Compound	System	Method	Result
the gas-phase protolysis Ir(acac)(CO)2 + (CH3)3CNH2 → Ir((CH3)3CNH)(CO)2 + Hacac	Hacac: acetylacetone (enol), acac: acetylacetonate	ωB97X-D3(BJ)	R_Ir–O (reacting bond in reactant 1) 2.04 Å; Mayer bond order of the reacting Ir-O bond in the first reactant 0.94; Hirshfeld charge q_Ir in reactant 1 0.09 e; separation between the H and N atoms of the second reactant's reacting bond 1.02 Å; MBO of the reacting H–N bond in reactant 2 0.99
intermediate of the gas-phase ligand exchange Ir(hfac)(CO)2 + Si2H6 → IrH(CO)2 + CF3C(O)CHC(CF3)OSiH2SiH3	singlet, whose only reacting bonds are the old Ir-O and the new Ir-H; hfac: hexafluoroacetylacetonate	ωB97X-D3(BJ)	Ir–O distance (bond broken in the reaction) 2.08 Å; Mayer bond order of the reaction's scissile Ir–O bond 0.63; Si–H distance (bond broken in the reaction) 2.68 Å; Mayer bond order of the reaction's scissile Si–H bond 0.07; Ir–H distance (bond formed in the reaction) 1.61 Å; Ir–H Mayer BO (bond made in the reaction) 0.83
the transition state of the gas-phase silylation Ir(acac)(CO)2 + Si2Cl6 → Ir(SiCl3)(CO)2 + SiCl3OC(CH3)(CHC(CH3)(O))	singlet path; acac: acetylacetonate	ωB97X-D3(BJ)	r_Ir–O (breaking bond) 2.11 Å; Ir-O Mayer bond order (breaking bond) 0.30; scissile Si–Si bond length 3.25 Å; Mayer bond order of the scissile Si–Si bond 0.21; bond-forming Ir···Si distance 3.58 Å; MBO of the forming Ir–Si bond 0.00